First-principles data

With a learned potential, on a structure that the potential relaxed and DFT didn't, we obtain for rhombohedral CaCoTc2O6 (R3) a MLIP-relaxed volume (no DFT relaxation) of 11.15 A^3/atom, an E_f (MLIP energy and geometry, not DFT-relaxed) of -1.796 eV atom⁻¹ and a MLP-predicted formation energy with respect to competing phases for a structure relaxed by the MLP only, without DFT of 81 meV/atom.